Simulation summary

Q: What does PBEsol on HSE06 geometries give for a pair made of the boron vacancy and interstitial hydrogen in zinc-blende BN (charge 0, spin 1, about C3v symmetry, nucleus: B with 4 N at 1.53 to 1.58 Å, 1.53 Å from the atom with the most spin, mean of 6 alike)?
A: The a_iso(¹¹B) is -4.96 MHz, the A_dip(¹¹B) (A∥ = A_iso + 2A_dip) is 1.23 MHz, the nuclear quadrupole coupling constant of ¹¹B is -0.39 MHz and the integrated spin magnetization in the atom's Voronoi volume is 0.003 electrons.